Computed values

compound  space group  case  functional  result
La9Al3O2  P-3m1  -  DFT (r2SCAN)  lattice constant a 7.142 Å; lattice constant c 8.757 Å
NbRh2Al3  P4/mmm  -  DFT (r2SCAN)  lattice constant a 2.949 Å; lattice constant c 9.905 Å; density 7.320 g/cm³; mean distance to the nearest neighbour 2.612 Å; shortest distance between two atoms 2.560 Å
PtCu6  R-3  -  DFT (r2SCAN)  lattice constant a 6.803 Å; lattice constant c 6.335 Å; density 11.31 g/cm³; mean distance to the nearest neighbour 2.541 Å; mean distance from Pt to its 12 nearest neighbours 2.592 Å
Y3InO  P63/mmc  La substituting for Y, 5.56% La  DFT (r2SCAN)  lattice constant a 6.825 Å; lattice constant c 5.585 Å; mean distance from the doped site to its 2 nearest neighbours 2.595 Å; change in volume per atom 1.129 %